formula & method & remark & nearest-neighbor distance from adsorbate W to surface W [Å] & minimum adsorbate–surface C–W distance [Å] & minimum adsorbate–surface H–W distance [Å] & minimum adsorbate–surface Cl–W distance [Å] & adsorbate W–C bond length [Å] & adsorbate C–H bond length [Å] \\
\hline
W(CH3)Cl5 adsorbed on the W (110) facet & rev-vdW-DF2 & some starts fell apart, so it may be short-lived & 3.20 & 2.67 & 2.12 & 2.47 & 2.12 & 1.14 \\